Computed values

* BaNiPb2 in Cmcm: HSE electronic DOS in a window of about ±0.2 eV centered on the Fermi energy 0.511 states/eV per atom